Simulation summary

V5CoSi2 in P-4m2
functional: PBEsol
single-crystal elastic constant C33: 462.0 GPa
single-crystal elastic constant C44: 111.8 GPa
ν_VRH: 0.267
aggregate compressional wave velocity VP: 7.745 km s⁻¹
aggregate shear-wave velocity VS: 4.365 km s⁻¹
elastic-constant Debye temperature TD: 629.9 K

Sc3 Sn2 Ta1 in P-3m1
functional: r²SCAN
single-crystal elastic constant C33: 144.6 GPa
single-crystal elastic constant C44: 42.66 GPa
ν_VRH: 0.306
aggregate compressional wave velocity VP: 4.556 km s⁻¹
aggregate shear-wave velocity VS: 2.408 km s⁻¹
elastic-constant Debye temperature TD: 289.4 K

As1 Hf1 P1 Zr1 in P-6m2
functional: r²SCAN
single-crystal elastic constant C33: 250.5 GPa
single-crystal elastic constant C44: 127.3 GPa
ν_VRH: 0.247
aggregate compressional wave velocity VP: 5.555 km s⁻¹
aggregate shear-wave velocity VS: 3.218 km s⁻¹
elastic-constant Debye temperature TD: 397.9 K

Ba1 F2 Li2 S2 Sr1 in P4mm
functional: PBEsol
single-crystal elastic constant C33: 69.19 GPa
single-crystal elastic constant C44: 33.32 GPa
ν_VRH: 0.254
aggregate compressional wave velocity VP: 4.858 km s⁻¹
aggregate shear-wave velocity VS: 2.791 km s⁻¹
elastic-constant Debye temperature TD: 350.6 K